[r2SCAN] tetragonal Au4 In1 Si3 Sr2 (space group P-4m2, #115): number of electrons in occupied 3p states per Si atom = 3.3, Si 3p-band center vs. EF (occupied states) = -3.30 eV
[r²SCAN+rVV10] orthorhombic Bi1 Ca3 Sb1 (space group Pmmn, #59): number of electrons in occupied 6s states per Bi atom = 1.8, centroid of the occupied Bi 6s PDOS (E_VBM = 0) = -10.12 eV, number of electrons in occupied 6p states per Bi atom = 4.9, centroid of the occupied Bi 6p PDOS (E_VBM = 0) = -1.49 eV, number of electrons in occupied 5s states per Sb atom = 1.8, centroid of the occupied Sb 5s PDOS (E_VBM = 0) = -8.65 eV